Computed values

- FeCo₃ (space group Pm-3m): GGA-PBE net spin moment 1.8 μB per atom
- Zr2SSeTe2 (space group P3m1): rev-vdW-DF2 ΔEf -1.2 eV/atom
- NbCd (space group Pmma), -0.5% biaxial strain in the (001) plane: r²SCAN atomic volume 19 Å³/atom
- ordered Si₀.₅Ge₀.₅ (space group P6₃mc), -3% biaxial strain in the (0001) plane: PET-OMat-S (machine-learned potential) E_strained − E_unstrained 23.07 meV/atom, average in-plane stress (tensile positive) -5.905 GPa
- ordered In₀.₅Al₀.₅N (space group P3m1): GGA-PBEsol atomic volume 13 Å³/atom
- Sb₃GaAs₄ (space group P3m1), at 2 GPa: GGA-PBEsol volume change -5.508 %
- rutile-type NiF₂: HSE03 calculated band gap 5.6 eV; vs expt.: band gap 9.0 eV
- CdSnO₂ (space group P2₁/m): HSE06@PBE calculated band gap 1.2 eV
- CdSnSiGeO₇ (space group P1), +1% biaxial strain in the (001) plane: GGA-PBE unit-cell parameter a 4.860 Å, unit-cell parameter b 5.603 Å, lattice constant c 5.551 Å, theoretical density 5.135 g cm⁻³, mean NN distance 1.781 Å, min. O–1NN distance 1.631 Å
- B2 NiAl, +2% uniaxial strain along [111]: PET-OMAD-S (machine-learned potential) wavenumber of the lowest-lying optical phonon at the Brillouin zone centre (negative if imaginary) 269.6 1/cm
- ordered Sc₀.₂₅In₀.₃₇₅Al₀.₃₇₅N (space group Cmm2): PET-OMAD-S (machine-learned potential) (remark: without LO-TO splitting) highest-frequency Γ mode without LO–TO splitting 692 1/cm
- InGaAsBi (space group Pmm2), on the lattice of InGaAsSb: PET-OMAD-S (machine-learned potential) K0 57 GPa